Calculated properties

Sc2SiTe (R-3m); the bands' velocities (r2SCAN, with PBEsol's spin-orbit correction); r2SCAN plasma frequency: 2.34 eV
TbTeBr (Pmmn); HSE06 (remark: 4f levels left out); calculated energy band gap: 2.06 eV
silver zinc indium telluride (AgZnInTe3) (I-42d), (106) facet; r2SCAN+rVV10; surface energy σ: 0.43 J m⁻²
strontium bismuth oxide (Sr5Bi2O2) (P4/mmm); AMSET without the carriers' screening of phonons (r2SCAN's bands fitted to HSE06's, with spin-orbit coupling); relative contribution of polar optical phonons to hole scattering in the pure crystal at 600 K: 98 %; best-to-worst-axis S²σ ratio at 600 K from AMSET, at the hole concentration that maximises the best-axis S²σ: 1.0; p-type PF_max (AMSET, best axis, 600 K): 4.8 μW/(cm K²); p-type conductivity at p = 10¹⁹ cm⁻³ and 600 K (AMSET): 57 S/cm; μh (p = 10¹⁹ cm⁻³, 600 K, AMSET): 36 cm2/V·s
Nb4SiC3 MAX phase; anisotropic Eliashberg theory in r2SCAN; anisotropic Eliashberg Tc (r2SCAN, with any spin-orbit correction): 11.0 K
zirconium rhodium boride (ZrRh3B) (Pm-3m), (310) facet; r²SCAN; surface energy σ: 2.30 J m⁻²
DyAgTe2 (P-421m); r²SCAN; average volume per atom: 29.7 Å³/atom
PaZnGa (P63/mmc), (10-13) surface; r²SCAN; surface energy σ: 1.47 J m⁻²
Mg-Pd-Sn compound MgPd2Sn2 (Pmmn); r²SCAN; Ep,mid/Ep,max of the three principal plasma energies: 0.97; flat-surface solar absorptance: 35 %; T_vis (daylight, 10 nm thick film): 28 %; plasmonic quality factor −ε1/ε2 at 633 nm: 0.46; R(633 nm): 65 %; reflectance difference between polarizations at 633 nm: 10 points
ordered Mg0.5Cd0.5Te (R3m); r2SCAN+rVV10; bulk modulus: 40 GPa
sodium manganese sulfide (NaMn3S6) (P-3m1); r²SCAN; largest atomic magnetic moment: 3.42 μ_B; volume magnetization μ0M: 0.62 T; Fermi-level spin polarization magnitude: 100 %; energy by which FM order is favored over the best competing order: 6 meV per magnetic atom
Y2Fe3Al (R-3m); r2SCAN+DMFT at 600 K with a fixed double counting, paramagnetic, with an assumed rate for phonons; DMFT resistivity at 600 K: 117 μΩ cm